First-principles data

* Y3ZnS2 (No. 71): r²SCAN C_abs/V of a small sphere in water (400–700 nm) 25 μm²/μm³, C_abs/V of a small sphere in water (700–1350 nm) 7.9 μm²/μm³